Simulation summary

Cd2OS (space group I-42d), (110) surface, 5.8 Å film by HSE06 => nearest-neighbor distance averaged over all atoms 2.214 Å, z_max − z_min of the slab's atomic positions 4.873 Å, minimum interatomic distance 2.094 Å
Fe4Co3PtNi2(010) surface (space group Amm2), 7.2 Å film by PBEsol => nearest-neighbor distance averaged over all atoms 2.436 Å, z_max − z_min of the slab's atomic positions 5.620 Å, minimum interatomic distance 2.387 Å